trigonal TiZrHfN3 [P3m1], neutral Ti vacancy (VTi), supercell of 24 atoms by r2SCAN+SOC → N(E) within ~0.4 eV of E_F 0.285 states/eV per atom
trigonal Mo3VN4 [P-3m1], neutral B interstitial defect (B(i)), supercell of 32 atoms by vdW-DF-cx → N(E) within ~0.4 eV of E_F 0.467 states/eV per atom
trigonal Nb2TaTiN4 [P3m1], biaxially strained by +1.5% in the (0001) plane by DFT-PBEsol → N(E) within ~0.4 eV of E_F 0.319 states/eV per atom
rhombohedral ordered Sn0.25Si0.25Ge0.5 [R3m], neutral Ge interstitial (Ge(i)), supercell of 28 atoms by DFT-PBEsol → N(E) within ~0.4 eV of E_F 0.167 states/eV per atom
TiNbAlC [P-6m2] by AM05 → N(E) within ~0.4 eV of E_F 0.346 states/eV per atom
PtMoSe3Te [P3m1], As substituting for Te, 1 in 4 by rev-vdW-DF2 → N(E) within ~0.4 eV of E_F 0.499 states/eV per atom
trigonal WTaS2Se2 [P3m1], Cl dopant on a S site (ClS) (next to 3 W), substituted fraction x = 1/8 by rev-vdW-DF2 → N(E) within ~0.4 eV of E_F 0.411 states/eV per atom
hexagonal SnCaLi [P-6m2], Zn dopant on a Li site (ZnLi) (3-fold site), substituted fraction x = 1/12 by rev-vdW-DF2 (remark: doubtful) → N(E) within ~0.4 eV of E_F 0.337 states/eV per atom
orthorhombic Ni8CoFe3 [Pmmm], Al dopant on a Ni site (AlNi) (site 2 of 5), 12.5% Al-doped by DFT-PBEsol → N(E) within ~0.4 eV of E_F 0.937 states/eV per atom, spin polarisation near the Fermi level -53.76 %, largest local magnetic moment (spin contribution) 2.818 Bohr magnetons
monoclinic Mo5W [P2/m], Ta dopant on a W site (TaW), 16.7% Ta-doped by DFT-r2SCAN → N(E) within ~0.4 eV of E_F 0.552 states/eV per atom
monoclinic WVO5 [Pm] by DFT-PBEsol → N(E) within ~0.4 eV of E_F 0.304 states/eV per atom, spin polarisation near the Fermi level 54.93 %, largest local magnetic moment (spin contribution) 0.545 Bohr magnetons
CoIrSi2 [Pmn21] by DFT (LDA) → N(E) within ~0.4 eV of E_F 0.432 states/eV per atom, mixing energy relative to IrSi and CoSi in the Pnma structure 22.07 meV atom⁻¹
trigonal MoCrCN [P3m1], Ti dopant on a Mo site (TiMo), substituted fraction x = 1/9 by DFT-r2SCAN (remark: doubtful) → N(E) within ~0.4 eV of E_F 0.434 states/eV per atom
trigonal VTiHfN3 [P3m1], neutral antisite Ti on the Hf sublattice (Ti(Hf)), supercell of 24 atoms by DFT-r2SCAN → N(E) within ~0.4 eV of E_F 0.454 states/eV per atom
orthorhombic ordered TiSi0.5Ge0.5 [Pmmm], Sb dopant on a Ge site (SbGe), 12.5% Sb-doped by DFT-PBEsol → N(E) within ~0.4 eV of E_F 0.647 states/eV per atom
La2Mg5Cd3 [C222] by PBEsol+D3(BJ) → N(E) within ~0.4 eV of E_F 0.724 states/eV per atom
hexagonal TiTaSe4 [P-6m2], neutral Se vacancy (VSe) (next to 3 Ta), supercell of 24 atoms by optB88-vdW → N(E) within ~0.4 eV of E_F 0.445 states/eV per atom
orthorhombic ordered Hf0.5Zr1.5Au3In3 [Fmm2] by DFT-r2SCAN → N(E) within ~0.4 eV of E_F 0.593 states/eV per atom
lacunar spinel Nb4GaSe8, neutral Nb vacancy (VNb), supercell of 26 atoms by WC → N(E) within ~0.4 eV of E_F 0.531 states/eV per atom
monoclinic PdPtSi2 [P2_1/m] by DFT-r2SCAN → N(E) within ~0.4 eV of E_F 0.244 states/eV per atom
LiFeP [P4/nmm] by DFT-PBEsol → N(E) within ~0.4 eV of E_F 0.541 states/eV per atom
tetragonal Ag2InMg3Sr2 [I4mm] by DFT-PBEsol → N(E) within ~0.4 eV of E_F 0.547 states/eV per atom
tetragonal Cu3YBa2O8 [P4/mmm], Cs dopant on a Ba site (CsBa), substituted fraction x = 1/4 by DFT-PBE → N(E) within ~0.4 eV of E_F 0.602 states/eV per atom
tetragonal SnCuO2 [P4/nmm], Li dopant on a Cu site (LiCu), 12.5% Li-doped by DFT-PBEsol → N(E) within ~0.4 eV of E_F 0.314 states/eV per atom